DFT results

Task: estimate the r²SCAN result for V2CuS4 (space group Imm2, orthorhombic).
Answer: longest distance from S to its first shell of neighbours 2.350 Å

Q: What does HSE06+D3 give for SbNS2Cl6 (space group Immm) (at 0.5 GPa)?
A: The longest distance from S to its first shell of neighbours is 1.474 Å and the change in volume is -4.627 %.

Task: estimate the HSE06 result for In2BiSbS6 (space group Pmn2_1, orthorhombic) (-0.75% biaxial strain in the (100) plane).
Answer: longest distance from S to its first shell of neighbours 3.137 Å and strain normal to the (100) plane 0.236 %

Task: estimate the HSE06 result for La3AuS6 (space group P-1, triclinic) (-3.6% biaxial strain in the (001) plane).
Answer: longest distance from S to its first shell of neighbours 2.921 Å and strain normal to the (001) plane 4.648 %

Q: What does r²SCAN give for HgZnSTe (space group I2_12_12_1, orthorhombic) (+0.75% uniaxial strain along [001])?
A: The longest distance from S to its first shell of neighbours is 2.616 Å and the mean transverse strain is -0.302 %.

Task: estimate the r²SCAN result for Ba4SeS2Te (space group Pmmm, orthorhombic) (+0.5% uniaxial strain along [001]).
Answer: longest distance from S to its first shell of neighbours 3.358 Å and mean transverse strain -0.143 %

Q: What does r²SCAN give for monoclinic Cu2SiS3 (+2.4% uniaxial strain along [001])?
A: The longest distance from S to its first shell of neighbours is 2.327 Å and the mean transverse strain is -0.694 %.

Q: What does r2SCAN+D3(BJ) give for Zr2TiSSe5 (space group Cm, monoclinic) (at 1 GPa)?
A: The longest distance from S to its first shell of neighbours is 2.540 Å and the change in volume is -2.884 %.

Task: estimate the HSE06+D3 result for H3S2 (space group P1, triclinic).
Answer: longest distance from S to its first shell of neighbours 1.351 Å

Task: estimate the r²SCAN result for indium monosulfide (space group Pnnm, orthorhombic) (-0.5% biaxial strain in the (001) plane).
Answer: longest distance from S to its first shell of neighbours 2.559 Å and strain normal to the (001) plane 0.189 %

Q: What does r²SCAN give for ordered HgSe0.75S0.25 (space group Amm2, orthorhombic) (-4.5% uniaxial strain along [010])?
A: The longest distance from S to its first shell of neighbours is 2.636 Å and the mean transverse strain is 1.560 %.

Task: estimate the r2SCAN+D3(BJ) result for Hf2GeS4Se2 (space group Cm, monoclinic) (-0.5% uniaxial strain along [010]) (remark: doubtful: two programs disagree under rVV10).
Answer: longest distance from S to its first shell of neighbours 2.557 Å